DFT results

DFT-r2SCAN run on monoclinic Mn3CoB4 (Pm), (101) surface plane finished: adsorption energy of whole H2O in r2SCAN = -0.50 eV
DFT-r2SCAN run on Pm2SeO6 (P21/c) (remark: 4f moments left out) finished: net magnetic moment = 0.00 μB/atom
r2SCAN+rVV10 run on orthorhombic ScNiZn (Pnma), (101) surface plane, ISPIN = 1 finished: surface energy = 1.77 J/m2
G0W0@r2SCAN (with r2SCAN's spin-orbit coupling added) run on defect chalcopyrite ZnIn2Se4 finished: theoretical least direct gap by G0W0 with spin-orbit coupling = 2.09 eV, theoretical excess of the least direct gap over the band gap by G0W0 with spin-orbit coupling = 0.00 eV